Calculated properties

## 2H-MoTe2, Mg substitutional on Mo
r²SCAN+rVV10 with HSE06 band edges results
remark: a charge may not be stable
(+/0) level relative to the valence band maximum: 0.11 eV
(+/0) level's depth below the conduction band minimum: 1.08 eV

## HfZrO4 (Pc), Al on Hf's site next to W on Hf's site, an ordered alloy, in its lowest form at each charge
r2SCAN meta-GGA results
remark: not checked against measurements
(+/0) level relative to the valence band maximum: 2.73 eV
pressure coefficient of the (+1/0) transition level relative to the valence band maximum: 5 meV/GPa
pressure dependence of the (+1/0) level depth below E_C, d(E_C − E_T)/dP: 8 meV/GPa

## interstitial Zr in a-SiN:H with 20 at.% H, mean over cells' lowest sites
r2SCAN meta-GGA results
remark: not checked against measurements; the glass is a bond-switching model
(4+/2+) level relative to the valence band maximum: 0.16 eV

## hexagonal La2O3, pair made of an interstitial H atom and a Sr substitutional on La, in its lowest form at each charge
r2SCAN meta-GGA results
remark: the pair may not be bound; not checked against measurements
(0/2−) level relative to the valence band maximum: 2.73 eV
pressure coefficient of the (0/-2) transition level relative to the valence band maximum: 2 meV/GPa
pressure dependence of the (0/-2) level depth below E_C, d(E_C − E_T)/dP: 0 meV/GPa

## luzonite-type Ga3AlAs4, interstitial C atom, an ordered alloy
HSE06 hybrid DFT results
remark: a lower state may be missing; a charge may not be stable; this method missed its lab check
(−/2−) level relative to the valence band maximum: 1.64 eV
(−/2−) level's depth below the conduction band minimum: 0.03 eV

## monoclinic Ga2O3, pair made of a Zr substitutional on Ga and a N substitutional on O, in its lowest form at each charge
HSE06 hybrid DFT results
remark: the pair may not be bound; not checked against measurements
(2+/+) level relative to the valence band maximum: 1.40 eV
pressure coefficient of the (+2/+1) transition level relative to the valence band maximum: -3 meV/GPa
pressure dependence of the (+2/+1) level depth below E_C, d(E_C − E_T)/dP: 50 meV/GPa

## θ-Al2O3 (C2/m), Mg on Al's site next to a vacancy of O, in its lowest form at each charge
DD-r²SCAN results
remark: its two charges lie on unlike sites or axes; not checked against measurements
(+/−) level relative to the valence band maximum: 4.95 eV
pressure coefficient of the (+1/-1) transition level relative to the valence band maximum: -8 meV/GPa
pressure dependence of the (+1/-1) level depth below E_C, d(E_C − E_T)/dP: 53 meV/GPa

## 4H-SiC, pair made of a vacancy on the Si sublattice and a B substitutional on Si, in its lowest form at each charge
r2SCAN meta-GGA results
remark: the spin is unsure; the pair may not be bound; its two charges lie on unlike sites or axes; not checked against measurements
(2−/3−) level relative to the valence band maximum: 2.29 eV
pressure coefficient of the (-2/-3) transition level relative to the valence band maximum: 9 meV/GPa
pressure dependence of the (-2/-3) level depth below E_C, d(E_C − E_T)/dP: -7 meV/GPa

## InGaZnO4 (P2/m), W on In's site next to interstitial F, with its cations ordered, on the In site with 6 O neighbours at a mean 2.19 Å, net spin 0 μB at charge +2 and 1 μB at charge +1, in a metastable form at charge +1
DD-r²SCAN results
(2+/+) level relative to the valence band maximum: 2.79 eV
(2+/+) level's depth below the conduction band minimum: 1.29 eV

## Ge4SeS3 (P-1), interstitial C, an ordered alloy
HSE06 hybrid DFT results
remark: a lower state may be missing; a charge may not be stable; this method missed its lab check
(2+/+) level relative to the valence band maximum: 0.38 eV
(2+/+) level's depth below the conduction band minimum: 1.26 eV
(+/0) level relative to the valence band maximum: 0.41 eV
(+/0) level's depth below the conduction band minimum: 1.23 eV

## 2H-AlN, pair made of the N self-interstitial and a S substitutional on N, in its lowest form at each charge
r2SCAN meta-GGA results
remark: the pair may not be bound; not checked against measurements
(+/0) level relative to the valence band maximum: 0.98 eV
pressure coefficient of the (+1/0) transition level relative to the valence band maximum: 5 meV/GPa
pressure dependence of the (+1/0) level depth below E_C, d(E_C − E_T)/dP: 37 meV/GPa

## Al4Sb3As (P-43m, no. 215), Zr substitutional on Al, an ordered alloy
DD-RSH-CAM results
remark: spin-orbit coupling matters here, and is left out; less sure for a partly filled d or f shell; this method missed its lab check
(+/0) level relative to the valence band maximum: 0.88 eV
(+/0) level's depth below the conduction band minimum: 0.59 eV

## wurtzite GaN, pair made of a P substitutional on N and a Ca substitutional on Ga, net spin 0 μB at charge +1 and 1 μB at charge 0, in a metastable form at charge +1
HISS results
remark: it has rearranged away from the named sites; this method missed its lab check
(+/0) level relative to the valence band maximum: 0.96 eV
(+/0) level's depth below the conduction band minimum: 3.10 eV

## cubic Y2O3 (Ia-3), Se on O's site
G0W0@r²SCAN + r²SCAN relaxation energies results
remark: an unsure finite-size correction; the carriers may be the host's own; a charge may not be stable; the host's gap may be too narrow; not converged with the cell's size; not checked against measurements
(6+/4+) level relative to the valence band maximum: 0.49 eV

## GaAl3P4 (P-43m, no. 215), Re substitutional on Al, an ordered alloy
HSE06 hybrid DFT results
remark: spin-orbit coupling matters here, and is left out; less sure for a partly filled d or f shell; a charge may not be stable
(2+/+) level relative to the valence band maximum: 0.21 eV
(2+/+) level's depth below the conduction band minimum: 2.10 eV

## diamond cubic Si (Fd-3m), In on Si's site next to Sn on Si's site, net spin 1 μB at charge 0 and 0 μB at charge -1
DD-r²SCAN results
remark: the pair isn't bound at some charges
(0/−) level relative to the valence band maximum: 0.37 eV
(0/−) level's depth below the conduction band minimum: 0.77 eV

## cubic diamond (C), pair made of a substitutional Sn impurity and a substitutional N impurity, in its lowest form at each charge
HSE06 hybrid DFT results
(0/−) level relative to the valence band maximum: 3.83 eV
pressure coefficient of the (0/-1) transition level relative to the valence band maximum: 3 meV/GPa
pressure dependence of the (0/-1) level depth below E_C, d(E_C − E_T)/dP: 2 meV/GPa

## monoclinic ZrO2, pair made of an Y substitutional on Zr and a La substitutional on Zr, in its lowest form at each charge
HSE06 hybrid DFT results
remark: the pair may not be bound; its two charges lie on unlike sites or axes; not checked against measurements
(0/2−) level relative to the valence band maximum: 1.11 eV
pressure coefficient of the (0/-2) transition level relative to the valence band maximum: 4 meV/GPa
pressure dependence of the (0/-2) level depth below E_C, d(E_C − E_T)/dP: -8 meV/GPa

## rock-salt MgO, pair made of a Na substitutional on Mg and a Li substitutional on Mg, in its lowest form at each charge
HSE06 hybrid DFT results
remark: not checked against measurements
(0/−) level relative to the valence band maximum: 0.60 eV
pressure coefficient of the (0/-1) transition level relative to the valence band maximum: -1 meV/GPa
pressure dependence of the (0/-1) level depth below E_C, d(E_C − E_T)/dP: 65 meV/GPa

## β-Si3N4 (P6_3/m, no. 176), pair made of a Ge substitutional on Si and a C substitutional on Si, net spin 1 μB at charge -1 and 0 μB at charge -2
DD-r²SCAN results
(−/2−) level relative to the valence band maximum: 4.84 eV
(−/2−) level's depth below the conduction band minimum: 2.11 eV

## GaSb-I, interstitial Mn atom
DD-RSH-CAM results
remark: an unsure finite-size correction; a lower state may be missing; spin-orbit coupling matters here, and is left out; a less sure level; may be too deep; less sure for a partly filled d or f shell; a charge may not be stable; this method missed its lab check
(+/0) level relative to the valence band maximum: 0.91 eV
(+/0) level's depth below the conduction band minimum: 0.10 eV

## B3 AlAs, pair made of a vacancy on the As sublattice and a Si substitutional on Al, in its lowest form at each charge
HSE06 hybrid DFT results
remark: the pair may not be bound; not checked against measurements
(2+/0) level relative to the valence band maximum: 0.92 eV
pressure coefficient of the (+2/0) transition level relative to the valence band maximum: -75 meV/GPa
pressure dependence of the (+2/0) level depth below E_C, d(E_C − E_T)/dP: 53 meV/GPa

## N adsorbed on free-standing monolayer 1T-PtS2
HSE06 hybrid DFT results
remark: the same atoms are lower as another defect; such values missed their lab check
(+/0) level relative to the valence band maximum: 0.26 eV
(+/0) level's depth below the conduction band minimum: 2.43 eV
(+1/0) charge transition level relative to the vacuum level: -6.76 eV
(0/−) level relative to the valence band maximum: 1.62 eV
(0/−) level's depth below the conduction band minimum: 1.07 eV
(0/-1) charge transition level relative to the vacuum level: -5.40 eV

## zinc-blende ZnS (F-43m, no. 216), Pb substitutional on Zn, in its lowest form at each charge
r2SCAN meta-GGA results
remark: not checked against measurements
(+/0) level relative to the valence band maximum: 0.68 eV
pressure coefficient of the (+1/0) transition level relative to the valence band maximum: 8 meV/GPa
pressure dependence of the (+1/0) level depth below E_C, d(E_C − E_T)/dP: 51 meV/GPa